Calculated properties

At the DFT-r2SCAN level, orthorhombic CdLiPaS4 (Imma, no. 74) shows an average Bader volume of Li of 4.1 Å^3, an average Bader volume of Cd of 16.8 Å^3, an average Bader volume of Pa of 18.7 Å^3 and an average Bader volume of S of 31.8 Å^3.

At the r2SCAN+rVV10 shifted to the HSE06 gap level, triclinic ClPS5 (P1, no. 1) shows a threshold energy for direct absorption of 1 per micrometer of 3.51 eV, a computed absorption onset energy minus bandgap of 0.19 eV, a threshold energy for direct absorption of 10 per micrometer of 3.87 eV, a direct absorption coefficient at 589 nm of 0.00 per μm and a theoretical maximum power conversion efficiency of a 0.5 μm thick solar cell from direct absorption of 1.1 %.

At the DFT-r2SCAN level, hexagonal Co6P4Ti (P-6m2, no. 187) shows an imaginary part of the dielectric constant due to interband transitions at 0.5 eV of 30, an imaginary part of the dielectric constant due to interband transitions at 0.75 eV of 34, an imaginary part of the dielectric constant due to interband transitions at 1 eV of 30, an imaginary part of the dielectric constant due to interband transitions at 1.25 eV of 23, an imaginary part of the dielectric constant due to interband transitions at 1.5 eV of 24 and an imaginary part of the dielectric constant due to interband transitions at 2 eV of 26.

According to DFT-r2SCAN, tetragonal CaO9Ti4 (P4/n, no. 85) has a shear modulus G of 45.3 GPa, an E of 99.6 GPa, a lateral contraction ratio ν of 0.10, a calculated density of 3.66 g/cm³, a bulk modulus of elasticity of 31.6 GPa and a universal elastic anisotropy (AU) of 2.9.

At the DFT-HSE06 level, tetragonal Ba2CoNPt (P4/mmm, no. 123) shows a computed bandgap of 0.00 eV.

At the DFT-r2SCAN level, hexagonal CoCrGe (P63/mmc, no. 194) shows an average Bader volume of Cr of 10.4 Å^3, an average Bader volume of Co of 12.3 Å^3 and an average Bader volume of Ge of 14.7 Å^3.

At the DFT-r2SCAN level, NiInTaSe3 (P21/m) shows an average Bader volume of Ni of 12.5 Å^3, an average Bader volume of In of 28.7 Å^3, an average Bader volume of Ta of 13.4 Å^3 and an average Bader volume of Se of 27.2 Å^3.

At the DFT-r2SCAN level, cubic CaF6HgRb2 (Fm-3m, no. 225) shows an electron band mass of 0.72 mₑ.

According to r2SCAN + SOC, orthorhombic C6H6CuN5 (Pmmn, no. 59) has a bandgap (r2SCAN, SOC included) of 3.47 eV.

According to DFT-HSE06, CsCN3O6 (P21/c) has a computed bandgap of 3.62 eV.

At the r2SCAN+rVV10 level, orthorhombic Cl3FIn4 (Pmn21, no. 31) shows a formation energy from the elements of -1.18 eV per atom.

According to DFT-r2SCAN, monoclinic Li2S4SnZn (Pc, no. 7) has a m*h,b of 0.88 mₑ, a hole effective mass at 3° from the a axis of 1.8 mₑ and a hole effective mass at 3° from the normal to the ab plane of 2.1 mₑ.

According to r2SCAN+U, Co2F5 (P-1) has a net magnetization of 0.14 T.

At the DFT-r2SCAN level, orthorhombic AgScSe3Sn (Cmcm, no. 63) shows a shear modulus G of 20.8 GPa, an E of 53.2 GPa, a lateral contraction ratio ν of 0.28, a calculated density of 5.60 g/cm³, a bulk modulus of elasticity of 34.0 GPa and a universal elastic anisotropy (AU) of 1.6.

According to r2SCAN+rVV10, monoclinic CsRbS2SeSi (C2/m, no. 12) has a computed bandgap of 2.99 eV.

At the DFT-HSE06 level, monoclinic BiCuSrTe3 (P21/m, no. 11) shows a computed lowest direct bandgap of 1.30 eV, a computed Eg (with SOC) of 0.49 eV and a computed minimum direct band gap with spin-orbit coupling of 0.52 eV.

According to DFT-r2SCAN, Ca3Rh2Zn3 (Cmcm) has a L* of 79, a redness (a*) of -1, a CIE 1976 b* coordinate of 1 and a CIELAB chroma C* of 2.

At the DFT-r2SCAN level, trigonal NiPt2 (P-3m1, no. 164) shows a formation energy from the elements of -0.14 eV per atom.

At the DFT-HSE06 level, tetragonal AtOTb (P4/nmm, no. 129) (remark: 4f levels left out) shows a computed bandgap of 3.69 eV.

At the DFT-r2SCAN level, Mg5Rh2Pt (Pbam) shows a Rh 4d PDOS per atom integrated over occupied states of 9.0, a Rh 4d-band center vs. EF (occupied states) of -2.10 eV, a Pt 5d PDOS per atom integrated over occupied states of 9.5 and a Pt 5d-band center vs. EF (occupied states) of -3.64 eV.

According to DFT-r2SCAN, tetragonal AuPd8 (I4/mmm, no. 139) has an average Bader volume of Pd of 15.0 Å^3 and an average Bader volume of Au of 17.0 Å^3.

According to DFT-r2SCAN, monoclinic Ga4Pd7Y3 (C2/m, no. 12) has an intraband plasma frequency of 3.22 eV, a root mean square (RMS) electron velocity on the Fermi surface of 4.17 ×10⁵ m/s, a ρ0λ product of 22.5 ×10⁻¹⁶ Ω m², a plasma frequency along the direction where it is lowest of 2.69 eV, a largest intraband plasma frequency of 3.93 eV and a resistivity × MFP along the best axis of 16.0 ×10⁻¹⁶ Ω m².

At the DFT-r2SCAN level, cubic CaCu3Ga2O12Sb2 (Pn-3, no. 201) shows a linear pressure coefficient of Eg of 6.5 meV/GPa, a computed slope of Eg versus the natural logarithm of volume of -1.34 eV, a computed logarithmic volume derivative of the minimum direct bandgap of -7.72 eV, a logarithmic derivative of the magnetic moment with respect to volume of 0.04 and a bulk modulus of elasticity of 208 GPa.

At the DFT-r2SCAN level, orthorhombic Ca2LaMg2 (Cmcm, no. 63) shows a first-neighbor distance r(Ca–Mg) of 3.36 Å and a first-neighbor distance r(La–Mg) of 3.43 Å.